DFT results

Si0.5Ge0.5(100)-(2×1) with one F per dimer atom, etch step (*Ge)2GeF2 → the surface without it + GeF2(g) (GeF2 leaving; once the site has reacted with 1 F2), 1.22 nm² cell; transition-state theory on RPBE//r²SCAN+rVV10 (remark: r2SCAN+rVV10 missed its lab check on barriers; one random arrangement of the alloy; the products lie above the transition state); log10 of the rate coefficient for barrier crossing in s⁻¹ at 25 °C: 0.4; log10 of the rate coefficient for barrier crossing in s⁻¹ at 250 °C: 6.4; log10 of the rate coefficient for barrier crossing in s⁻¹ at 600 °C: 9.6
α-cristobalite SiO2(101) surface with a single-silanol density of 4.9 nm⁻², reaction O-HfI3* + NH3 → O-HfI2(NH2)* + HI (co-reactant's ligand exchange; following O-H* + HfI4 → O-HfI3* + HI; the grafted Hf is bonded to one O and one OH of the surface), 1.63 nm² cell; transition-state theory on rev-vdW-DF2//r²SCAN+rVV10 (remark: r2SCAN+rVV10 missed its lab check on barriers; a lower path may exist; the products lie above the transition state); log10(k/s⁻¹) from the adsorbed state at 400 °C: 2.3
otherwise H-terminated Si(001)-(2×1), reaction Cl* + H* → HCl(g) (recombinative desorption) with one atom from each of two neighbouring top atoms that aren't dimerised (SiH-Cl and SiH-H), 2.36 nm² cell; transition-state theory on r²SCAN+rVV10 (remark: this method missed its lab check on barriers; a lower path may exist); log10 of the rate coefficient for crossing the barrier, in s⁻¹, at 400 °C: -2.4; log10 of the rate coefficient for crossing the barrier, in s⁻¹, at 600 °C: 1.1; log10 of the rate coefficient for crossing the barrier, in s⁻¹, at 800 °C: 3.4; log10 of the rate coefficient for crossing the barrier, in s⁻¹, at 1000 °C: 4.9
β-Si3N4(0001) terminated with 6.0 NH2 and 6.0 NH groups per nm², reaction N-SiHCl2* + NH3 → N-SiHCl(NH2)* + HCl (co-reactant's ligand exchange; following N-H* + SiHCl3 → N-SiHCl2* + HCl; the grafted Si is bonded to one NH of the surface), 1.50 nm² cell; transition-state theory on r²SCAN+rVV10 (remark: this method missed its lab check on barriers; the products lie above the transition state); log10(k/s⁻¹) from the adsorbed state at 300 °C: 11.5; log10(k/s⁻¹) from the adsorbed state at 400 °C: 11.9
otherwise unpassivated GaAs(110) surface, reaction H* + H* → H2(g) (recombinative desorption) at two top atoms that surface each other across a trough (Ga-H and As-H), 1.35 nm² cell; transition-state theory on ωB97M-V//r²SCAN+rVV10 (remark: r2SCAN+rVV10 missed its lab check on barriers); log10 of the rate coefficient for crossing the barrier, in s⁻¹, at 400 °C: 5.9; log10 of the rate coefficient for crossing the barrier, in s⁻¹, at 550 °C: 7.2; log10 of the rate coefficient for crossing the barrier, in s⁻¹, at 700 °C: 8.1
clean Si0.75Ge0.25(001)-(2×1) surface, pseudomorphically strained to Si (−1.0% strain), reaction SiH4(g) → SiH3* + H* (dissociative adsorption) at the two atoms of one dimer (bare Ge and bare Ge), 2.36 nm² cell; transition-state theory on r²SCAN+rVV10 (remark: this method missed its lab check on barriers; one random arrangement of the alloy); log10(k/s⁻¹) from the adsorbed state at 800 °C: 9.8; log10(k/s⁻¹) from the adsorbed state at 1000 °C: 10.2
Ru(0001) with a terrace O density of 1.0 per nm², etch step *RuO2 + *O → RuO3(g) (the Ru is an adatom, and takes O from the terrace), 1.01 nm² cell; transition-state theory on RPBE//r²SCAN+rVV10 (remark: not checked against measurements; a higher saddle may lie on the way; its electronic state is in doubt; the products lie above the transition state); log10 of the rate coefficient for barrier crossing in s⁻¹ at 25 °C: -4.9; log10 of the rate coefficient for barrier crossing in s⁻¹ at 250 °C: 2.9; log10 of the rate coefficient for barrier crossing in s⁻¹ at 600 °C: 7.0